DFT results

PBEsol + Landauer transport run on Mo on the Cu site at the (101)[010] symmetric tilt grain boundary of θ-CuAl2, solute coverage of 1.08 nm⁻² (remark: the same calculation in r2SCAN missed its lab check on pure metals' clean boundaries; a lower structure of the clean boundary exists; may not be converged) finished: change in specific resistance relative to the clean grain boundary = 0.256 fΩ m², areal resistance = 0.894 fΩ m², mean electron reflection probability = 47.5 %, G/A (Landauer) = 0.5314 ×10¹⁵ S/m²
B2GP-PLYP-D3(BJ)//ωB97X-D3(BJ) run on gas-phase dissociation MoCp(allyl)(CO)2 → Mo(allyl)(CO)2 + Cp (remark: not checked against measurements; a ground state's spin is unsure) finished: bond dissociation energy D_0 = 5.18 eV
ωB97M-V//ωB97X-D3(BJ) run on gas-phase dissociative ionization e⁻ + c-C4H2F6 → C4H2F5 (SMILES F[C]1CC(F)(F)C1(F)F) + F⁺ + 2 e⁻, parent molecule: 1,1,2,2,3,3-hexafluorocyclobutane finished: thermochemical threshold at 0 K = 22.51 eV
a collision-limit estimate on r2SCAN-D4//PBE0-D3(BJ) run on gas-phase reaction SBr → S + Br (remark: not checked against measurements) finished: upper limit of log10 k∞ (k∞ in s⁻¹) at 200 °C = -13.6, upper limit of log10 k∞ (k∞ in s⁻¹) at 300 °C = -8.6, upper limit of log10 k∞ (k∞ in s⁻¹) at 400 °C = -5.1
HSE06 on r2SCAN geometries run on amorphous 10:1:1 indium-gallium-zinc oxide, In atom (bonded to 6 O; 3.75 Å from the defect) at an O vacancy holding two H (charge +2; as one H on metal and a hydroxyl; the missing O was bonded to 2 In, 1 Ga and 1 Zn; nearest metals In at 2.1 Å, Zn at 2.2 Å, In at 2.2 Å, Ga at 2.4 Å and Ga at 3.7 Å) (remark: such values missed their lab check, which had only other elements; a learned potential made the glass) finished: C_Q(¹¹⁵In) = 252 MHz
r2SCAN on HSE06 geometries run on bixbyite In2O3 in Ia-3, Fe on In's site, charge 0, spin 5/2, on the In site with 6 O at a mean 2.19 Å, about C2 symmetry, nucleus: In with 6 O at 2.12 to 2.24 Å, 3.35 Å from the atom with the most spin, mean of 2 alike (remark: the isotropic part lacks core polarization) finished: A_iso(¹¹⁵In) = -1.00 MHz, anisotropic ¹¹⁵In hyperfine interaction constant b (A∥ = a + 2b) = 0.45 MHz
LAK on r2SCAN geometries run on a-InGaZnO4 (cooling rate 3 K/ps), O atom (bonded to 3 Ga; 3.84 Å from the defect) at interstitial H (charge -1; as H on metal; nearest metals In at 1.7 Å, Zn at 2.5 Å, Ga at 2.7 Å, Ga at 2.7 Å and Ga at 3.6 Å) (remark: such values missed their lab check; a learned potential made the glass; usually not the lowest form at this charge; includes a lasting rearrangement of the glass) finished: nuclear quadrupole coupling constant C_Q of ¹⁷O = 3.20 MHz
harmonic transition-state theory on RPBE//rev-vdW-DF2 run on CCHO(ads) → HCO(ads) + C(ads) on Ru(0001) finished: lg(k_fwd/s⁻¹) at 200 °C = 7.3, lg(k_fwd/s⁻¹) at 300 °C = 8.3, lg(k_fwd/s⁻¹) at 400 °C = 9.0, log10 k_b (s⁻¹ per site, unit coverages) at 300 °C = 7.9
RPBE//rev-vdW-DF2 run on elementary step H2* + Br* ⟶ HBr* + H* on Br-precovered Mo(110) at 3.6 Br per nm², slab area 1.12 × 10⁻¹⁴ cm² per cell (remark: no saddle was found on the path) finished: barrier along the proposed path, relative to the separately adsorbed reactants = 1.85 eV, ΔE from the separately adsorbed products to the top of the proposed path = 0.53 eV
rev-vdW-DF2 run on substitutional C on the B site (C_B) in freestanding monolayer h-BN (remark: such values missed their lab check) finished: transition level ε(+/0) measured from the VBM = 2.24 eV, vacuum-referenced (+1/0) charge transition level = -3.73 eV
one-shot HSE06 on r2SCAN+rVV10 orbitals and geometries run on slab model of the tetragonal ZrO2 (100) surface (P42/nmc, free-standing, 8 cation layers), bare surfaces, 2 × 1 lateral supercell, indices for lattice parameters 3.6, 3.6 and 5.2 Å (remark: not checked against measurements; the film left that phase as it relaxed, and what it became depends on the search; the k-mesh can miss a band edge) finished: ionization energy averaged over both surfaces = 6.75 eV, average electron affinity (EA) of the top and bottom surfaces = 1.55 eV, computed VBM–CBM gap (counting any surface states) = 5.20 eV
PBEsol ΔSCF on r2SCAN+rVV10 geometries run on clean Al(111) surface, Cl atom (bonded to Al of the surface) of adsorbed atomic Cl, surface coverage 0.91 nm⁻² (remark: not checked against measurements) finished: Cl 2p3/2 core-electron binding energy shift (ΔCEBE) relative to Cl bound to H in an isolated HCl molecule once the adsorbate-free substrate's work function is added = -5.09 eV